Simulation summary

stannite SnCu2MgSe4, neutral Se vacancy (V_Se), 32-atom host supercell, chemical potentials taken from the elemental phases / MACE-MPA-0 (machine-learned potential) / formation energy E_f: 1.38 eV
TlLa2NaTe4 (P2/m), neutral Cu at an interstitial site (Cu_i), 32-atom host supercell, chemical potentials taken from the elemental phases / r²SCAN+SOC (remark: doubtful: it includes the strain energy of another functional's geometry) / formation energy E_f: 1.44 eV
BaMg2PtSi (I4mm), neutral Mg vacancy, 25-atom cell, from the pure elements / HSE06 (remark: doubtful: it includes the strain energy of another functional's geometry) / formation energy E_f: 2.04 eV
GaZn3O4 (I-42m), neutral H at an interstitial site (H_i), 32-atom host supercell, chemical potentials taken from the elemental phases / HSE06 (remark: doubtful: it includes the strain energy of another functional's geometry) / formation energy E_f: 0.17 eV